Simulation summary

As₃Fr₈Pd₄Sb (#44) / GGA-PBEsol / ΔEf -0.28 eV per atom
Zr4SnPN2 (P-6m2), (11-20) surface, 5.0 Å film / GGA-PBEsol / density of electronic states g(E) within roughly 0.2 eV on either side of the Fermi level 0.525 states/eV per atom
Nb₃Ti₃Zr (#11) / r²SCAN / ΔEf 0.07 eV per atom
Se₄Sn₃ (#12) / SevenNet-0 (machine-learned potential) / ΔEf -0.39 eV per atom
Gd₂O₄Sr (#227), neutral Gd monovacancy, 28-atom supercell, elemental reference states / r²SCAN / defect formation energy 13.05 eV
HfMoN (#129) / LDA / density of electronic states g(E) within roughly 0.4 eV on either side of the Fermi level 0.426 states/eV per atom
ScTi2Zn6 (P6/mmm) / PET-MAD-S 1.6 (machine-learned potential) / compression modulus 88 GPa
Mo₃N₇TaW₃ (#8) / HSE / density of electronic states g(E) within roughly 0.4 eV on either side of the Fermi level 0.400 states/eV per atom
Ca₃OZn (#166), Cl dopant on an O site, sublattice concentration 1/7 / HSE / substitutional energy 3.19 eV
CuEuGa₃ (#107), (1 0 0) slab, 4.2 Å thick film / GGA-PBEsol (remark: not the ground state) / magnetic moment per atom 1.40 μB per atom
AuCuIn (I4/mmm) / rMS-RPBEl (remark: doubtful: it includes the strain energy of another functional's geometry) / ΔEf -0.15 eV per atom
Pt3Ni4 (R-3m), Ir substituting for Pt (next to 3 Ni and 9 Pt), 8.33% Ir / r²SCAN / density of electronic states g(E) within roughly 0.4 eV on either side of the Fermi level 0.981 states/eV per atom / spin polarisation near the Fermi level -44.43 % / total spin moment per cell 15.42 μB / maximum local spin moment 1.006 μB